{"compound": "gas-phase reaction Mo(NEtMe)6 + H2O → Mo(NEtMe)5(OH) + HNEtMe", "method": "r2SCAN-D4//PBE0-D3(BJ)", "remark": "not checked against measurements", "reaction enthalpy at 298 K [kJ/mol]": -42.1}
{"compound": "amorphous SrTiO₃ network", "system": "reaction Ti-O + H2O → Ti-OH + H-O of one molecule with one Ti-O bond, attack on Ti with 5 O ligands, at one bond of length 1.8 Å selected for a low TS, leaving O attached to 1 Ti and 3 Sr at 100°, 100° and 106° relative to the bond", "method": "PBE0-D3(BJ) on r2SCAN+rVV10 geometries", "remark": "barely checked against measurements; a learned potential made the glass; other bonds change too; probably about 0.2 eV too low, to judge by coupled cluster on molecules; the search is unsure in glasses with a metal; includes the molecule's move from another atom, where it may react more easily; the attacked bond doesn't fully break; a higher saddle may lie on the way", "activation barrier (from the molecule's lowest state beside the bond) [eV]": 0.27}